Calculated properties

ωB97M-V//r2SCAN+rVV10 with a CCSD(T) cluster correction gives the reaction O-H* + SiMe3(NMe2) → O-SiMe3* + HNMe2 (first ligand exchange) on α-quartz SiO2(0001) with 9.7 geminal silanols per nm² (cell cross-section 1.44 nm² parallel to the surface) (remark: r2SCAN+rVV10 missed its lab check on barriers) an activation barrier (from the adsorbed state) of 0.29 eV, a transition-state energy (relative to the separated reactants) of -0.41 eV, a reverse barrier (from the adsorbed products) of 0.82 eV and an overall barrier (largest rise from any state to a later one, desorption included) of 0.36 eV.
HSE06-D3(BJ)//r2SCAN+rVV10 predicts that the etch step (*Si)GeH3 + HF(g) → *SiH + GeH3F(g) (HF breaking the last Ge-Si back bond) on Si(111) with one H on each top Si atom (simulation cell with a 1.15 nm² cross-section parallel to the surface) (remark: r2SCAN+rVV10 missed its lab check on barriers) has an activation barrier (from the adsorbed state) of 2.03 eV, a transition-state energy (relative to the separated reactants) of 1.88 eV and a reverse barrier (from the adsorbed products) of 1.86 eV.